Task: estimate the DFT (r2SCAN) result for tetragonal Ba₂Ge₄MgZn₃ (P4̄m2, #115).
Answer: real part ε1 of the complex permittivity for 633 nm light 9.3 and ε2 at 633 nm 17

Task: estimate the hybrid DFT (HSE06) result for monoclinic Cd₂O₁₄P₄Si (C2/c, #15).
Answer: theoretical lowest direct bandgap 6.26 eV and theoretical electronic band gap Eg with SOC included 6.19 eV